Computed values

formula	symmetry	case	theory	remark	surface energy σ [J/m²]
hexagonal TaSi2(11-20) slab	-	10.3-Å-thick slab	HSEsol	doubtful: it includes the strain energy of another functional's geometry	2.68
Ir-Rh compound IrRh3	I4/mmm	(100) surface, 9.5-Å-thick slab	r2SCAN	-	2.80
ThCuAsO	P4/nmm	(100) surface, 5.9 Å film	SG4	-	1.56
Sc-W compound ScW	P4/nmm	(001) surface, 22.5-Å-thick slab	SOGGA	doubtful: it includes the strain energy of another functional's geometry	0.88
Au-Zn compound Au4Zn	R-3m	(10-11) surface, 5.0-Å-thick slab	r2SCAN	-	0.80
PtNi3Si4	P21/m	(010) surface, 8.5 Å film	r²SCAN-L	doubtful: it includes the strain energy of another functional's geometry	1.66
zirconium cobalt silicide (Zr2CoSi)	Pmc21	(010) surface, 15.9-Å-thick slab	HSE06	doubtful: it includes the strain energy of another functional's geometry	2.11
Ni2Ge3O8(100) slab	C2/m	4.7-Å-thick slab	LDA	doubtful: it includes the strain energy of another functional's geometry	0.69
hafnium nickel silicide (Hf4NiSi)	P4/mcc	(101) surface, 8.0-Å-thick slab	r2SCAN	-	2.11
K2CdSnS4	I-42m	(001) surface, 13.4 Å film	PBEsol	-	0.79
platinum silver boride (Pt2AgB)	R3m	(11-20) surface, 7.6-Å-thick slab	PET-MAD-S 1.6 (machine-learned potential)	-	1.36
magnesium gold arsenide (Mg4Au3As)	R-3m	(10-10) surface, 4.0-Å-thick slab	MS-B86bl	doubtful: it includes the strain energy of another functional's geometry	0.82
lithium barium thorium sulfide (Li2Ba2ThS5)	C2/m	(010) surface, 8.4-Å-thick slab	SevenNet-l3i5 (machine-learned potential)	-	0.60
NbRh	P4/mmm	(101) surface, 6.8 Å film	PET-OMAD-S (machine-learned potential)	-	2.22
Ag2Cu3Al	P2/m	(110) surface, 9.4 Å film	SCAN+rVV10	doubtful: it includes the strain energy of another functional's geometry	1.48
scandium titanium nitride (Sc4TiN4)	I4/m	(100) surface, 7.0-Å-thick slab	r2SCAN	-	1.94